Simulation summary

[r2SCAN meta-GGA] (100) orthorhombic praseodymium orthogallate surface: E_surf = 1.40 J/m2
[r2SCAN meta-GGA] (102) Cd2SnAs4 surface (space group Pnma, no. 62): E_surf = 0.51 J/m2
[r2SCAN meta-GGA] (210) Cr3Si-type Zr3Hg surface: E_surf = 1.88 J/m2
[r2SCAN meta-GGA] (10-14) Sc3Fe7B2 surface (space group R-3m, no. 166): E_surf = 2.42 J/m2
[r2SCAN meta-GGA] (100) B20 cobalt monogermanide surface, non-spin-polarized: E_surf = 1.41 J/m2
[r2SCAN+rVV10] (100) orthorhombic perovskite potassium calcium trichloride surface: E_surf = 0.41 J/m2
[r2SCAN+U] (12-1) BaCaMoF7 surface (space group P21/c, no. 14): E_surf = 0.40 J/m2
[r2SCAN meta-GGA] (100) MgZn2S3 surface (space group Fdd2, no. 43): E_surf = 0.58 J/m2
[r2SCAN meta-GGA] (01-1) La5Mn5O16 surface (space group P1, no. 1): E_surf = 1.27 J/m2
[r2SCAN meta-GGA] (310) Mo9NiSi6 surface (space group I-42m, no. 121), non-spin-polarized: E_surf = 2.57 J/m2
[DFT-LDA] (110) Nb3Te surface (space group Pm-3n, no. 223): E_surf = 1.92 J/m2
[r2SCAN meta-GGA] (2-1-16) silicon oxide phosphate surface (space group R-3, no. 148): E_surf = 1.19 J/m2
[r2SCAN meta-GGA] TaMn2 (space group P63/mmc), (10-10) surface: E_surf = 2.53 J/m2
[r2SCAN+rVV10] (021) Ba2Ag5Sn3 surface (space group Ibam, no. 72): E_surf = 0.84 J/m2
[r2SCAN+rVV10] (11-23) Cd2CoBr6 surface (space group P-31m, no. 162): E_surf = 0.24 J/m2
[r2SCAN meta-GGA] (101) Ti5Ge4 surface (space group Pnma, no. 62): E_surf = 1.70 J/m2